First-principles data

Q: What does r2SCAN meta-GGA give for the Au-In-Ga compound Au₃InGa₂ (P2₁/m, monoclinic)?
A: The V/N is 19.8 Å³/atom.

Task: estimate the r2SCAN meta-GGA result for the Zr-Co-Cu compound Zr₆Co₅Cu (Immm, orthorhombic).
Answer: V/N 16.7 Å³/atom

Q: What does r2SCAN meta-GGA give for Ti₉Ni₂Ru₁₈B₈ (titanium nickel ruthenium boride) (P4/mbm, tetragonal)?
A: The V/N is 12.3 Å³/atom.

Q: What does r2SCAN+U give for Cs2NbV3F12 (R-3m)?
A: The V/N is 16.9 Å³/atom.

Q: What does r2SCAN meta-GGA give for Ba₄GeP (P4/mmm, tetragonal)?
A: The V/N is 40.3 Å³/atom.

Task: estimate the r2SCAN meta-GGA result for the Sr-Pd-Bi compound SrPd₂Bi (Pna2₁, orthorhombic).
Answer: V/N 23.6 Å³/atom

Q: What does r2SCAN+rVV10 give for BrCl₂Np (Cc, monoclinic)?
A: The V/N is 32.9 Å³/atom.

Task: estimate the r2SCAN meta-GGA result for Pd₃AgSe (palladium silver selenide) (Pa3̄, cubic).
Answer: V/N 16.4 Å³/atom

Task: estimate the r2SCAN meta-GGA result for ScRhPdSn (F-43m).
Answer: V/N 16.9 Å³/atom

Q: What does r2SCAN meta-GGA give for Hf₄AlAs (hafnium aluminum arsenide) (I422, tetragonal)?
A: The V/N is 19.4 Å³/atom.

Q: What does r2SCAN+rVV10 give for Eu₂SnBr₆ (europium tin bromide) (R3̄m, rhombohedral)?
A: The V/N is 34.8 Å³/atom.

Q: What does r2SCAN meta-GGA give for Ca₃Ir₂B (calcium iridium boride) (C2/c, monoclinic)?
A: The V/N is 21.9 Å³/atom.

Q: What does r2SCAN meta-GGA give for the Y-Ni-Al compound YNi₄Al₈ (I4/mmm, tetragonal)?
A: The V/N is 14.2 Å³/atom.

Task: estimate the r2SCAN+rVV10 result for AlAsS4 (I222).
Answer: V/N 25.6 Å³/atom

Task: estimate the r2SCAN+U result for Ca₇Mn₇O₂₂SrTi (Cm, monoclinic).
Answer: V/N 11.4 Å³/atom

Q: What does r2SCAN meta-GGA give for RbLiSO3·2H2O (Cm)?
A: The V/N is 11.9 Å³/atom.